DFT results

1. Nb2SnBaO6 [P4/mmm], (001) plane strained biaxially by -1%: DFT (PBEsol) unit cell dimension a 4.014 Å, unit-cell parameter c 8.141 Å, mass per unit volume 6.809 g/cm^3, mean nearest-neighbor separation 2.179 Å, shortest Sn–X distance (X in the first shell) 2.838 Å, maximum first-shell Sn–neighbour separation r_max 2.840 Å
2. PZT 50/50 [Pmm2], (001) plane strained biaxially by +3%: DFT-LDA (remark: doubtful: the cells may differ in a second way, such as a distortion that only some of them made, so their differences needn't come from the stated change) computed direct gap E_g,dir 2.649 eV
3. Co9Ta2Ti [P4/mmm]: WC electronic density of states near the Fermi level (within about 0.4 eV) 1.113 states/eV per atom
4. Ga7BAs8 [Pm]: GFN1-xTB (tight binding) cell volume per atom 22.4 Å³/atom
5. In2ScY3N6 [Pmmm], (001) plane strained biaxially by +3%: r2SCAN meta-GGA cell volume per atom 14.2 Å³/atom
6. Ni5Pt4Fe3 [Pmmm], [001] axis strained by +2.4%, remaining dimensions unchanged: DFT (PBEsol) mean nearest-neighbor separation 2.580 Å, shortest Pt–X distance (X in the first shell) 2.574 Å, maximum first-shell Pt–neighbour separation r_max 2.719 Å
7. tungsten diphosphide [I4/mmm], in the WAs2 lattice: PBE+D3(BJ) electronic density of states near the Fermi level (within about 0.2 eV) 0.684 states/eV per atom, ⟨v_F⟩ 5.058 10⁵ m/s
8. MoReO6 [P4/mmm], (001) plane strained biaxially by +2.4%, remaining dimensions unchanged: DFT (PBEsol) (remark: doubtful) E_strained − E_unstrained 29.05 meV atom⁻¹